Computed values

Within r2SCAN, a D023 Ag3Mg(100) slab (8.1 Å thick) is found to have a specific surface energy of 1.03 J/m². Within LAK, the (10-10) surface of KScSe2 (P-3m1) (13.6 Å film) (remark: doubtful: it includes the strain energy of another functional's geometry) is found to have a specific surface energy of 0.46 J/m². The (001) surface of InTeS (Cmcm) (14.2 Å film) was studied in mBEEF (remark: doubtful: it includes the strain energy of another functional's geometry), where its specific surface energy equals 0.17 J/m². The (100) surface of KLiS (P4/nmm) (17.1 Å film) was studied in HSE06, where its specific surface energy equals 0.44 J/m². Within HSE06, a Pd2Mg(100) slab (Pnma, No. 62) (10.9 Å thick) (remark: doubtful: it includes the strain energy of another functional's geometry) is found to have a specific surface energy of 1.40 J/m². Within HSE06, a Ni3Ti5(110) slab (P4/mmm, No. 123) (4.2 Å thick) (remark: doubtful: it includes the strain energy of another functional's geometry) is found to have a specific surface energy of 1.90 J/m². an Al4CuNi2(11-20) slab (R3m, No. 160) (6.9 Å thick) was studied in r2SCAN+rVV10, where its specific surface energy equals 1.65 J/m². The (100) surface of LaIrPdGa2 (P4/nmm) (8.5 Å film) was studied in MS0 (remark: doubtful: it includes the strain energy of another functional's geometry), where its specific surface energy equals 1.22 J/m². Within r2SCAN+D3(BJ)-ATM, an In2VZr3C2(11-20) slab (P3m1, No. 156) (4.9 Å thick) (remark: doubtful: it includes the strain energy of another functional's geometry) is found to have a specific surface energy of 2.12 J/m². Within PBEsol, an InAg2Sr2(100) slab (C2/c, No. 15) (10.3 Å thick) is found to have a specific surface energy of 0.62 J/m². a L12 SnPt3(311) slab (6.0 Å thick) was studied in LDA (remark: doubtful: it includes the strain energy of another functional's geometry), where its specific surface energy equals 2.09 J/m². Within LDA, a Cu4Rh3(110) slab (I4/mmm, No. 139) (3.8 Å thick) (remark: doubtful: it includes the strain energy of another functional's geometry) is found to have a specific surface energy of 2.74 J/m². Measurements on ZrO2 (monoclinic, P21/c) find a mean surface energy of 1.9 J/m² (surface enthalpy, derived from calorimetric data). Within PBEsol, the (001) face of baddeleyite (zirconia) (5.2 Å thick) is found to have a specific surface energy of 1.32 J/m². Within LDA, a PoGa2Se4(100) slab (I4/m, No. 87) (7.5 Å thick) (remark: doubtful: it includes the strain energy of another functional's geometry) is found to have a specific surface energy of 0.38 J/m². Within PBEsol+D3(BJ), a LaNa3Cl6(11-20) slab (R-3, No. 148) (7.0 Å thick) (remark: doubtful: it includes the strain energy of another functional's geometry) is found to have a specific surface energy of 0.28 J/m². an AlBa2SiP(010) slab (P21/m, No. 11) (17.3 Å thick) was studied in HSE06, where its specific surface energy equals 0.73 J/m². a ScLa2(10-10) slab (R32, No. 155) (7.1 Å thick) was studied in PET-OMat-S (machine-learned potential), where its specific surface energy equals 0.74 J/m². The (11-20) surface of Ca2AgAuAs2 (P-6m2) (4.4 Å film) was studied in r2SCAN, where its specific surface energy equals 0.86 J/m². Within PBEsol, a Ru5Hf4Y(110) slab (P4/mmm, No. 123) (9.1 Å thick) is found to have a specific surface energy of 2.39 J/m². The (11-20) surface of SnGe3 (R-3) (10.3 Å film) was studied in LDA (remark: doubtful: it includes the strain energy of another functional's geometry), where its specific surface energy equals 0.78 J/m². The (001) surface of Fe2GeO5 (Cmcm) (14.2 Å film) was studied in r2SCAN+rVV10 (remark: doubtful: it includes the strain energy of another functional's geometry), where its specific surface energy equals 1.32 J/m². The (100) surface of SrCuSeF (P4/nmm) (4.0 Å film) was studied in PBEsol, where its specific surface energy equals 0.58 J/m². an Al2CuPd6(100) slab (Fmmm, No. 69) (4.0 Å thick) was studied in HSE06 (remark: doubtful: it includes the strain energy of another functional's geometry), where its specific surface energy equals 1.51 J/m². Within PET-MAD-S 1.6 (machine-learned potential), an Ag2Au2Mg3(0001) slab (R-3m, No. 166) (20.1 Å thick) is found to have a specific surface energy of 1.03 J/m².